Simulation summary

| crystal | symmetry | system | theory | remark | result |
|---|---|---|---|---|---|
| rhombohedral Li₅NCl₂ | R3̄m | under uniaxial strain of -0.75% in the [11̄00] direction | DFT (PBEsol) | - | strain-induced change in total energy 0.188 meV per atom; uniaxial stress (+ tensile, − compressive) -0.600 GPa |
| monoclinic Sn₄Cu₃Au₄Pd | C2/m | -3.6% strain along the [001] axis, no transverse cell relaxation | DFT (r2SCAN) | doubtful | strain-induced change in total energy 12.35 meV per atom |
| Fe2O3 | R-3c | +1.5% uniaxial strain along [1-100] | CHGNet 0.3.0 (machine-learned potential) | - | strain-induced change in total energy 1.012 meV per atom; uniaxial stress (+ tensile, − compressive) 2.022 GPa |
| rhombohedral ordered AlP₀.₅As₀.₅ | R3m | +3% (0001) biaxial strain | GFN1-xTB (tight binding) | - | strain-induced change in total energy 16.24 meV per atom; mean in-plane stress (negative in compression) 3.842 GPa |
| tetragonal GeSc₂Se₂Te₂ | I4̄m2 | -0.75% (001) biaxial strain | MACE-MPA-0 (machine-learned potential) | - | strain-induced change in total energy 1.304 meV per atom; mean in-plane stress (negative in compression) -1.061 GPa |
| HfTi3VN5 | Cm | +2% biaxial strain in the (100) plane, other dimensions held | GFN1-xTB (tight binding) | - | strain-induced change in total energy 13.08 meV per atom; mean in-plane stress (negative in compression) 9.896 GPa |
| Ba2ZrSnO6 | Fm-3m | +3.6% shear strain between [001] and [110] | r2SCAN+SOC | - | strain-induced change in total energy 5.632 meV per atom; shearing stress 3.469 GPa |
| rhombohedral ordered Sc₀.₆In₀.₄N | R3̄m | under uniaxial strain of -1.2% in the [0001] direction | PET-OMat-S+D3(BJ) (machine-learned potential) | - | strain-induced change in total energy 1.570 meV per atom; uniaxial stress (+ tensile, − compressive) -3.594 GPa |
| rutile titanium dioxide | P4₂/mnm | shear strain of +4.5% between the [100] and [001] directions | Buckingham (force field) | - | strain-induced change in total energy 7.853 meV per atom; shearing stress 5.514 GPa |
| trigonal magnesium sulfide | P3m1 | +1% (0001) biaxial strain | DFT (r2SCAN) | - | strain-induced change in total energy 1.537 meV per atom; mean in-plane stress (negative in compression) 1.074 GPa |
| SnGe2Si2 | Cm | -2% biaxial strain in the (100) plane | DFT (PBEsol) | - | strain-induced change in total energy 9.637 meV per atom; mean in-plane stress (negative in compression) -3.245 GPa |
| monoclinic SnHfS₃O | Cm | under uniaxial strain of +3.6% in the [010] direction | PET-OMat-S (machine-learned potential) | - | strain-induced change in total energy 9.227 meV per atom; uniaxial stress (+ tensile, − compressive) 3.861 GPa |
| rhombohedral Ti₃C₂ | R3m | +2% (0001) biaxial strain | PET-OMat-S (machine-learned potential) | - | strain-induced change in total energy 11.79 meV per atom; mean in-plane stress (negative in compression) 7.634 GPa |
| trigonal Sn₃SSe₅ | P3m1 | +2% biaxial (0001) strain at constant perpendicular cell length | SevenNet-0+D3(BJ) (machine-learned potential) | - | strain-induced change in total energy 7.134 meV per atom; mean in-plane stress (negative in compression) 2.243 GPa |
| Si3As4 | P31c | -1.2% biaxial strain in the (0001) plane | DFT (PBEsol) | - | strain-induced change in total energy 2.153 meV per atom; mean in-plane stress (negative in compression) -1.266 GPa |
| HfZr3O8 | P-4m2 | -2% uniaxial strain along [001] | PET-MAD-S 1.6 (machine-learned potential) | - | strain-induced change in total energy 4.275 meV per atom; uniaxial stress (+ tensile, − compressive) -6.268 GPa |